PET-OMAD-S (machine-learned potential) run on Pb₄SSeTe₂ (No. 8) (remark: without LO-TO splitting) finished: ω_max(Γ) = 165 cm⁻¹
PET-OMat-S (machine-learned potential) run on Zr₆IrCu₅ (No. 65) (remark: without LO-TO splitting) finished: ω_max(Γ) = 200 cm⁻¹
DFT-PBEsol run on ordered TaW₄.₅Mo₀.₅ (No. 164) (remark: without LO-TO splitting) finished: ω_max(Γ) = 236 cm⁻¹
PET-OMAD-S (machine-learned potential) run on LaScZn2 (P4/mmm) (remark: without LO-TO splitting) finished: ω_max(Γ) = 193 cm⁻¹
DFT-PBEsol run on Ti2TaNb8 (C2/m) (remark: without LO-TO splitting) finished: ω_max(Γ) = 213 cm⁻¹
PET-OMAD-S (machine-learned potential) run on MgYRh (P-62m) (remark: without LO-TO splitting) finished: ω_max(Γ) = 311 cm⁻¹
PET-MAD-S 1.6 (machine-learned potential) run on Hg2ZnSTe2 (P3m1) (remark: without LO-TO splitting) finished: ω_max(Γ) = 290 cm⁻¹
MACE-MPA-0 (machine-learned potential) run on La2PdO2 (I4/mmm) (remark: without LO-TO splitting) finished: ω_max(Γ) = 402 cm⁻¹
PET-MAD-S 1.6 (machine-learned potential) run on Ta₅Pd (No. 65) (remark: without LO-TO splitting) finished: ω_max(Γ) = 169 cm⁻¹
DFT-PBEsol run on Ta₂NbP₃ (No. 155) (remark: without LO-TO splitting) finished: ω_max(Γ) = 388 cm⁻¹
DFT-PBEsol run on BaRh2In (R-3m) (remark: without LO-TO splitting) finished: ω_max(Γ) = 214 cm⁻¹
PET-OMAD-S (machine-learned potential) run on Pt₂Cu₁₃ (No. 2) (remark: without LO-TO splitting) finished: ω_max(Γ) = 241 cm⁻¹
DFT (LDA) run on Ni5SnSe2 (I4/mmm) (remark: without LO-TO splitting) finished: ω_max(Γ) = 295 cm⁻¹
DFT-PBEsol run on Sc₄CoSb (No. 15) (remark: without LO-TO splitting) finished: ω_max(Γ) = 264 cm⁻¹
DFT-PBEsol run on Ba₂AuN (No. 166) (remark: without LO-TO splitting) finished: ω_max(Γ) = 336 cm⁻¹
DFT-PBEsol run on NiAgZn4 (C2/m) (remark: without LO-TO splitting) finished: ω_max(Γ) = 236 cm⁻¹
MACE-MPA-0 (machine-learned potential) run on Fe₂CoGe (No. 216) (remark: without LO-TO splitting) finished: ω_max(Γ) = 239 cm⁻¹
DFT-PBEsol run on V₂Mo₁₃ (No. 2) (remark: without LO-TO splitting) finished: ω_max(Γ) = 280 cm⁻¹
MACE-MPA-0 (machine-learned potential) run on Hg₃ZnSe₂Te₂ (No. 160) (remark: without LO-TO splitting) finished: ω_max(Γ) = 174 cm⁻¹
DFT-PBEsol run on Hf₂WIrO₈ (No. 35) (remark: without LO-TO splitting) finished: ω_max(Γ) = 777 cm⁻¹
DFT-PBEsol run on W3Cr (Fm-3m) (remark: without LO-TO splitting) finished: ω_max(Γ) = 254 cm⁻¹
PET-OMat-S (machine-learned potential) run on FeIr₄Rh₃ (No. 12) (remark: without LO-TO splitting) finished: ω_max(Γ) = 228 cm⁻¹
DFT-PBEsol run on Ti2PdZn (I4/mmm) (remark: without LO-TO splitting) finished: ω_max(Γ) = 291 cm⁻¹
MACE-MPA-0 (machine-learned potential) run on NbVN2 (Imm2) (remark: without LO-TO splitting) finished: ω_max(Γ) = 530 cm⁻¹